First-principles data

formula, case, functional, remark, "N 1s binding energy (referenced to the vacuum level of the adsorbate-free surface, calibrated to one measured line) [eV]", XPS chemical shift of N 1s from the substrate component [eV]
β-Si3N4(0001) termination carrying 6.0 NH2 + 6.0 NH per nm², "surface N atom (bonded to 2 Si, and to Al of the adsorbate; 1.5 Å below the adsorbate-free surface's top heavy atom) beside the adsorbed product of the step N-H* + AlCl3 → N-AlCl2* + HCl, θ = 0.67 nm⁻²", PBEsol ΔSCF on r2SCAN+rVV10 geometries, "its lab check passed, but had no case like this; the product may have lower forms", 400.21, -0.34